DFT results

At the RPBE ΔSCF on r2SCAN+rVV10 geometries level, a surface W atom (bonded to O and 10 W, and to S of the adsorbate; 1.1 Å below the adsorbate-free surface's top heavy atom) beside the adsorbed product of the step H2S → SH* + H* (H2S dissociates at a bond to H) on O-covered W(110) (0.50 ML, threefold sites, 2×1) (coverage 0.88 × 10¹⁴ cm⁻²) (remark: its lab check passed, but had no case like this; the product may have lower forms) shows a W 4f7/2 core-level binding energy relative to EF (calibrated against one experimental peak) of 31.55 eV and a W 4f7/2 relative binding energy (substrate line set to zero) of 0.16 eV.